Simulation summary

Co4AgRu5 in P4/mmm, No. 123, uniaxial strain ∥ [100]: +2%
functional: HSE06
calculated band gap E_g: 0.00 eV

AgBi2PSe2 in I-4m2, No. 119
functional: r2SCAN
mean atomic volume: 32.6 Å³/atom

BaCrSe3 in Pm-3m, No. 221
functional: HSE06
remark: not the ground state
calculated band gap E_g: 0.00 eV

K2CuCl3 in I4/mmm, No. 139
functional: PBEsol
conduction-band effective mass: 0.44 mₑ

Ti2TaSn in P42/mmc, No. 131
functional: SevenNet-l3i5 (machine-learned potential)
mean atomic volume: 18.4 Å³/atom

ordered Hf0.5Zr0.5 in P-6m2, No. 187, (0001) biaxial strain, ε = +3%
functional: LDA
lowest q = 0 optical phonon frequency ν_opt (minus sign if imaginary): 79.83 1/cm

SiO2 in P6222
functional: PBEsol
ΔE (vs. P41212 phase): 6.93 meV atom⁻¹

Cs4RbLiO2Se in P4/mmm
functional: SevenNet-l3i5 (machine-learned potential)
compression modulus: 19 GPa

Na2ZrF6 in P-31m, No. 162
functional: PET-MAD-S 1.6 (machine-learned potential)
Voigt–Reuss–Hill shear modulus: 23.85 GPa
isotropic Young's modulus in the Voigt–Reuss–Hill (VRH) scheme: 61.39 GPa
elastic constant C11: 68.09 GPa
elastic constant C12: 30.13 GPa
elastic constant C13: 41.06 GPa
elastic constant C33: 75.29 GPa

Sc4AsSe3 in Cmmm, No. 65, uniaxial strain ∥ [010]: +3%
functional: r²SCAN+rVV10
density of electronic states g(E) within roughly 0.2 eV on either side of the Fermi level: 0.491 states/eV per atom

Fe2Li6CuAg in Cm, No. 8
functional: r2SCAN
magnetization M: 0.54 μB/atom

Co4NiVS8 in R3m, No. 160, (0001) biaxial strain, ε = +1%
functional: MACE-MPA-0 (machine-learned potential)
total energy per atom referenced to zero strain: 1.681 meV atom⁻¹
average in-plane normal stress (+ tensile, − compressive): 1.784 GPa

Ba3Cu6SiGe2 in C2/m, No. 12, C2/m configuration, 56% heteroatomic pairs
functional: PBEsol
mean atomic volume: 21.1 Å³/atom

P in R-3m, No. 166, uniaxial strain ∥ [0001]: +1.2%
functional: LDA
total energy per atom referenced to zero strain: 0.237 meV atom⁻¹
uniaxial stress (+ tensile, − compressive): 0.284 GPa

Hg3Zn2Te5 in Cm
functional: EV93
conduction-band effective mass: 0.03 mₑ

Ge2H12Al2N2 in P21/c, No. 14
functional: HSE06
calculated E_g (direct): 4.471 eV
harmonic average of the effective mass of holes over crystal directions: 1.437 mₑ